Simulation summary

monoclinic AgAu₂Al in Cm, monoclinic by DFT (r2SCAN) → formation enthalpy -0.2 eV atom⁻¹
orthorhombic Cd₇S₄Te₂Se in Imm2, orthorhombic by PET-MAD-S 1.6 (machine-learned potential) → shear sound speed (polycrystalline) 1.656 km/s, elastic-constant Debye temperature TD 182.2 K